Simulation summary

[B3LYP-D4/C-PCM with no outer waters] [TiO(C5H7O2)2(H2O)] species in an aqueous medium, distorted octahedral, singlet, ligand bound by 4 carbonyl O; ligand, in any protonation state: acetylacetonate: bond length from Ti to the ligand's carbonyl O = 2.007 Å, bond length from Ti to oxo = 1.649 Å, bond length from Ti to water = 2.739 Å